Simulation summary

Br1 H1 S1 Tl2 [P2_1/m, monoclinic], (100) surface plane, 18.0 Å film | HSEsol | E_vac − E_CBM: 2.9 eV
B1 Se1, carbon-for-boron substitution (C_B) in a sheet, 1 in 32 | HSE03 | E_vac − E_CBM: 3.1 eV
Cl1 H2 Y1 [P6/mmm, hexagonal], (11-20) surface plane, 15.2 Å film | HSE06 | E_vac − E_CBM: 3.2 eV
ilmenite-type CaSnO3, (10-11) surface plane, 4.5 Å film | HSE06 | E_vac − E_CBM: 1.6 eV
LiYPo2 [R-3m], (11-20) surface, 13.1 Å film | rev-vdW-DF2 | E_vac − E_CBM: 3.9 eV
Mo2 S6 W1 [Cm, monoclinic], two-dimensional (2D) nanosheet, 1 layer | rev-vdW-DF2 | E_vac − E_CBM: 4.5 eV
Mo5Se9Te [Cm], sheet, 2 layers | MS-PBEl (remark: doubtful) | E_vac − E_CBM: 4.1 eV
P2 Zn1 [Pna2_1, orthorhombic], (100) surface plane, 18.4 Å film | PBEsol+D3(BJ) | E_vac − E_CBM: 3.7 eV
Cl3 Li1 Zn1, two-dimensional (2D) nanosheet | HISS | E_vac − E_CBM: 2.4 eV
CuCoS2 [R-3m], (11-20) surface, 8.3 Å film | HISS | E_vac − E_CBM: 4.8 eV
Cu2ZrS3 [C2/m], (100) surface, 9.1 Å film | r2SCAN | E_vac − E_CBM: 4.1 eV
NiC4N2H8O4 [C2/m], sheet, 2 layers | HSEsol | E_vac − E_CBM: 2.7 eV